First-principles data

Crystal; Symmetry; System; Functional; Remark; Result
bixbyite In₂O₃; #206; Mg–Ti complex (MgIn–TiIn), charge 0, on the In site with 6 O at 2.18 Å and the In site with 6 O at 2.13 to 2.23 Å, atom: Mg with 6 O at 2.10 to 2.35 Å, part of the defect; HSE06 ΔSCF on r²SCAN geometries; "such values missed their lab check, which had only other elements; the frozen core may make Mg's shifts 10 to 20% too large"; Mg 2p core-level binding energy shift relative to substitutional Mg on the In site in charge state -1 0.53 eV
β-Ga2O3; C2/m; F on O's site next to Mg on Ga's site, charge 0, on the O site with 3 Ga at 1.84 to 1.94 Å and the Ga site with 6 O at 1.94 to 2.07 Å, atom: Mg with 5 O at 1.97 to 2.11 Å and 1 F at 2.11 Å, part of the defect; HSE06 ΔSCF on r²SCAN geometries; "such values missed their lab check, which had only other elements; the frozen core may make Mg's shifts 10 to 20% too large"; Mg 2p core-level binding energy shift relative to substitutional Mg on the Ga site in charge state -1 0.81 eV
4H-SiC; -; Mg–C complex (Mg_Si–Cᵢ), 4H polytype, charge -2, on the Si site with 4 C at 1.88 to 1.89 Å and the C site with 4 Si at 1.88 to 1.90 Å, atom: Mg with 5 C at 2.06 to 2.18 Å, part of the defect; PBEsol ΔSCF on r²SCAN geometries; "such values missed their lab check, which had only other elements; the frozen core may make Mg's shifts 10 to 20% too large"; Mg 2p core-level binding energy shift relative to substitutional Mg on the Si site in charge state -2 0.47 eV
cubic diamond (C); -; Al–Mg complex (AlC–MgC), charge -1, atom: Mg with 9 C at 1.82 to 2.10 Å and 1 Al at 2.19 Å, part of the defect; PBEsol ΔSCF on r²SCAN geometries; "such values missed their lab check, which had only other elements; one k-point can split like atoms by about 0.3 eV; the frozen core may make Mg's shifts 10 to 20% too large"; Mg 2p core-level binding energy shift relative to substitutional Mg on the C site in charge state -2 3.57 eV
bixbyite Sc₂O₃; -; Mg–Mg complex (MgSc–MgSc), charge 0, on the Sc site with 6 O at 2.08 to 2.16 Å and the Sc site with 6 O at 2.12 Å, atom: Mg with 6 O at 2.04 to 2.10 Å, part of the defect; PBEsol ΔSCF on r²SCAN geometries; "such values missed their lab check, which had only other elements; the frozen core may make Mg's shifts 10 to 20% too large"; Mg 2p core-level binding energy shift relative to substitutional Mg on the Sc site in charge state -1 0.18 eV
zinc-blende InP; -; Mg–Si complex (MgIn–SiIn), charge 0, atom: Mg with 4 P at 2.49 to 2.58 Å, part of the defect; r²SCAN ΔSCF; "such values missed their lab check, which had only other elements; one k-point can split like atoms by about 0.3 eV; the frozen core may make Mg's shifts 10 to 20% too large"; "Mg 2p core-level binding energy shift relative to substitutional Mg on the In site in charge state -1 0.39 eV; initial-state Mg 2p binding-energy shift with respect to the Mg_In defect with charge -1 0.39 eV; final-state relaxation contribution to the Mg 2p BE shift (reference: Mg on the In sublattice at charge -1) 0.00 eV"
h-BN; -; B–Mg complex (BN–MgB), at the measured lattice, charge +1, atom: Mg with 5 N at 2.26 to 2.69 Å and 7 B at 2.30 to 2.68 Å, part of the defect; HSE06 ΔSCF on r²SCAN geometries; "such values missed their lab check, which had only other elements; the frozen core may make Mg's shifts 10 to 20% too large"; Mg 2p core-level binding energy shift relative to substitutional Mg on the B site in charge state -1 4.94 eV
wurtzite ZnO; P63mc; Ag on Zn's site next to Mg on Zn's site, charge -1, atom: Mg with 4 O at 1.91 to 1.96 Å, part of the defect; PBEsol ΔSCF on r²SCAN geometries; "such values missed their lab check, which had only other elements; the frozen core may make Mg's shifts 10 to 20% too large"; Mg 2p core-level binding energy shift relative to substitutional Mg on the Zn site in charge state 0 -0.53 eV